Calculated properties

| Compound | Symmetry | System | Method | Remark | Result |
|---|---|---|---|---|---|
| gas-phase dissociative ionization e⁻ + Co(MeCp)(CO)2 → Co(MeCp)(CO)⁺ + CO + 2 e⁻ | - | - | r²SCAN-D4//ωB97X-D3(BJ) | not checked against measurements; the double hybrid and the other functionals disagree; a ground state's spin is unsure | thermodynamic threshold energy at 0 K 9.37 eV |
| layered hexagonal GaN doped with 16.7 cat% Lu, held flat | - | epitaxially strained to the (0001) plane of the wurtzite phase at 0% biaxial strain, single Ga₄₀Lu₈N₄₈ SQS | r²SCAN+rVV10 | not checked against measurements | energy relative to the wurtzite film 455.3 meV per formula unit |
| acid ionization [Ta(C₂H₃O₂)(OH)₄(H₂O)](aq) ⇌ H⁺(aq) + [Ta(C₂H₃O₂)(OH)₅]⁻(aq) | - | ligand, in any protonation state: acetate | ωB97M-V/SMD//B3LYP-D4 with 12 explicit outer waters | this method missed its lab check; the method's mean absolute error on like measurements is 1.6 log units | pKa (25 °C) 3.7; standard Gibbs free energy of reaction at 25 °C 21.2 kJ/mol |
| the gas-phase protolysis SiH4 + HCl → SiH3Cl + H2 | - | - | ωB97X-D3(BJ) | - | ΔS_rxn at 298 K and 1 bar -10.1 J/(mol K); ZPE correction to ΔH_rxn -4.5 kJ/mol |
| monoclinic HfO₂ | P2₁/c | Fe incorporated on the Hf sublattice, charge +1, spin 5/2, about C1 symmetry, nucleus: O with 1 Fe at 1.98 Å and 3 Hf at 2.18 to 2.46 Å, 1.98 Å from the atom with the most spin | PBEsol on HSE06 geometries | not a gapped ground state in this method | a_iso(¹⁷O) -3.38 MHz; ¹⁷O axial hyperfine parameter b with A∥ = a + 2b 1.34 MHz; e²qQ/h for ¹⁷O -3.33 MHz; N↑ − N↓ in the atom's Voronoi cell 0.073 electrons |
| methyl-terminated amorphous SiO₂ with residual OH (2.8 Si-CH₃ and 1.4 OH per nm²), a model of SiOCH | - | reaction OctSH → C8H17S* + H* (by S-H scission, opening one of the surface's Si-O bonds; OctSH = 1-octanethiol), lateral cell area 2.90 nm², under 10 Pa of gas | transition-state theory on rev-vdW-DF2//r²SCAN+rVV10 | this method missed its lab check on sticking probabilities; one patch of a glass that a learned potential made; the product can fall back, so it assumes a further step that takes 1 s; the slab may have a lower form | log10(net TOF / s⁻¹) at 150 °C, without competing reactions -12.6; log10(net TOF / s⁻¹) at 250 °C, without competing reactions -13.2; log10(net TOF / s⁻¹) at 350 °C, without competing reactions -13.5; log10(net TOF / s⁻¹) at 450 °C, without competing reactions -13.8 |
| single Nb atom on free-standing graphene with a six-atom vacancy (one ring removed) whose 6 edge atoms are each terminated by one H | - | - | HSE06+rVV10 on r²SCAN+rVV10 geometries | the same calculation in r2SCAN+rVV10 missed its lab check; the highest hop lies on one face, not in the crossing | relative energy of the permeation transition state (reference: isolated atom) -0.71 eV; transition-state energy of through-layer migration, adatom on the pristine layer as reference 0.49 eV |
| elementary step MoO₂* → MoO* + O* on Si-terminated MoSi₂(112) (tetragonal phase) at an initial O* coverage of 12.1 nm⁻² | - | 1.24 nm² surface supercell | harmonic transition-state theory on RPBE//rev-vdW-DF2 | the surface itself rearranges; the layer rearranges into a higher form than its reference, and a lower one may exist; an adsorbed atom has sunk below the surface; the layer has a lower arrangement that the search missed; may include a further rebuilding of the surface; the products may have a lower form, or attract | log10 of the reverse rate constant in s⁻¹ at 300 °C, per site at unit coverages 5.3 |
| added Ni atom in a-Al₂O₃ | - | 0 charge state, average over supercells | DD-PBE0 on r²SCAN geometries | not checked against measurements; a learned potential made the glass; an electronic state is unsure | migration barrier over 10 Å from the lowest-energy site 2.05 eV |
| homogeneous gas reaction in which W(CO)₅ oxidatively adds H₂O to afford WH(OH)(CO)₅ | - | - | transition-state theory with Eckart tunneling on CCSD(T)//ωB97X-D3(BJ) | the same calculation in ωB97M-V missed its lab check on rates; may be far slower at low pressure; its basis overbinds saddles with such heavy atoms, so the barrier is probably too low | log₁₀ of the second-order rate constant (cm³ molecule⁻¹ s⁻¹) in the infinite-pressure limit at 100 °C -23.7; log₁₀ of the second-order rate constant (cm³ molecule⁻¹ s⁻¹) in the infinite-pressure limit at 200 °C -21.4; log₁₀ of the second-order rate constant (cm³ molecule⁻¹ s⁻¹) in the infinite-pressure limit at 300 °C -19.8; log₁₀ of the second-order rate constant (cm³ molecule⁻¹ s⁻¹) in the infinite-pressure limit at 400 °C -18.7 |
| tetragonal (P42/nmc) ZrO2 with Ca on 3.12% of the cation sites and compensating vacancies on 1.56% of the O sites | - | clamped to the polar phase's (111) plane at +1% biaxial strain, in its own lowest orientation, one quasi-random Zr31CaO63 cell | GGA-PBEsol | the same calculation in r2SCAN+rVV10 missed its lab check | total energy difference with respect to the Pca2_1 ferroelectric film 15.4 meV per formula unit |
| *TaHI₄ → *TaI₄ + *H on Al₃Ta(110) (Al-terminated) | - | - | RPBE//rev-vdW-DF2 | - | activation energy (E_a) relative to the adsorbed reactant state 0.53 eV |
| HfZrO₄ | Pc | N interstitial, polar orthorhombic polymorph, (001) planes occupied alternately by hafnium and zirconium, defect with net charge +2, electron spin 1/2 and symmetry close to C1 | PBEsol on HSE06 geometries | - | total spin-up minus spin-down population of the Hf atoms 0.04 electrons; total spin-up minus spin-down population of the N atoms 0.51 electrons; total spin-up minus spin-down population of the O atoms 0.45 electrons; total spin-up minus spin-down population of the Zr atoms 0.01 electrons |
| reaction IrCp(CO)2* + H* → Ir(CO)2* + CpH* on Al/Ir-terminated IrAl(110) | - | - | harmonic transition-state theory on RPBE//rev-vdW-DF2 | a much lower path may exist; DFT didn't follow the whole path | common logarithm of the rate constant of the forward reaction in s⁻¹ per site, at 200 °C and unit coverages -6.4; common logarithm of the rate constant of the forward reaction in s⁻¹ per site, at 300 °C and unit coverages -3.0; common logarithm of the rate constant of the forward reaction in s⁻¹ per site, at 400 °C and unit coverages -0.6; log10 of the reverse rate constant in s⁻¹ at 300 °C, per site at unit coverages -4.1 |
| amorphous In-Ga-Zn-O (In:Ga:Zn = 1:3:6) | - | O atom (neighbours Zn at 1.85 Å (which has 3 O), Zn at 1.97 Å (5 O), In at 2.08 Å (4 O); 2.81 Å from the defect) at an O vacancy holding one H (charge +1; as H on metal; the missing O was bonded to 1 In, 1 Ga and 2 Zn; nearest metals Ga at 1.9 Å, Zn at 2.0 Å, Zn at 2.4 Å, In at 2.8 Å and Zn at 3.6 Å) | r²SCAN ΔSCF | not checked against measurements; a learned potential made the glass; without the cell's charged background, about 0.2 eV higher per unit of positive charge | O 1s BE shift vs. mean O BE of the defect-free film -0.41 eV |
| (100) crystal plane of beta-phase ZrF₄, as a surface | - | reaction Zr(HCOO)* + 3 F* → Zr vacancy + ZrF3(HCOO)(g) at a top Zr atom (originally bonded to 6 F), surface unit cell of 1.54 nm² | r²SCAN+rVV10 | not checked against measurements | ΔE_des of the etch product 4.17 eV |
| gas-phase dissociation VO(OMe)3⁻ → VO(OMe)2 + OCH3⁻ | - | - | ωB97M-V//ωB97X-D3(BJ) | not checked against measurements | dissociation energy at 0 K 3.56 eV |
| gas-phase dissociation GaCl2(NEt2) → GaCl(NEt2) + Cl | - | - | ωB97M-V//ωB97X-D3(BJ) | not checked against measurements | bond dissociation energy (BDE) at 0 K 4.35 eV |
| MgCl₂(101̄4) | - | reaction Mg(PEt3)* + PEt3(g) → Mg(PEt3)2* at a top Mg atom (originally bonded to 5 Cl), surface unit cell of 1.56 nm² | HSE06-D3(BJ)//r²SCAN+rVV10 | not checked against measurements; a state may be metastable | ΔE of ligand uptake -0.17 eV |
| acac adsorbed on Ni(111) | - | acac: acetylacetonate | rev-vdW-DF2 | - | sum of net atomic Bader charges over the adsorbate -0.93 e; work function shift on adsorption at 1 adsorbate per 0.85 nm² -1.04 eV; highest-frequency harmonic mode of the adsorbate 3040 cm⁻¹ |
| a Si dangling bond (backed by two Si and one O) near the interface of HfO2/nitrided SiO2 on Si(001) | - | 0.4 Å into the Si from interface 4, the lower (001) face of Si against SiO2 | HSE | one site in one model; this method failed its lab check | Hubbard U of the defect level, U_eff, with q = 0 as the middle charge state 0.85 eV |
| SiH₂Br₂ adsorbed on the (101̄2) facet of TaSi₂ with Si as the terminating layer | - | - | RPBE//rev-vdW-DF2 | the same calculation in rev-vdW-DF2 missed its lab check; some starts fell apart, so it may be short-lived | energy of adsorption (negative = exothermic) -0.02 eV; formation energy w.r.t. HBr(g) + SiH₄(g) + H₂(g) -1.40 eV |
| clean β-Si₃N₄(0001) surface | - | surface N atom (bonded to 2 Si, and to Si of the adsorbate; 0.1 Å below the adsorbate-free surface's top heavy atom) beside reacted SiCl4 (split into Cl3Si (on N and Si) and Cl (on Si)), surface concentration Γ = 0.67 nm⁻² | PBEsol ΔSCF on r²SCAN+rVV10 geometries | its lab check passed, but had no case like this; the surface is metastable, as it has a lower form; other products may be lower | N 1s BE (vs. E_vac of the adsorbate-free surface, one-point calibration to experiment) 404.02 eV; N 1s core-level shift with respect to the substrate line 1.21 eV |
| clean Ru(0001) | - | ordered monolayer of the amine C12H27N (R-NH2 → RNH2*, R = dodecyl) | rev-vdW-DF2 | not checked against measurements; a small difference, which magnifies errors | differential reaction energy per molecule from 3.97 to 4.54 molecules/nm² (negative = favorable) -1.4 eV; differential reaction energy per molecule from 4.54 to 5.29 molecules/nm² (negative = favorable) -1.5 eV |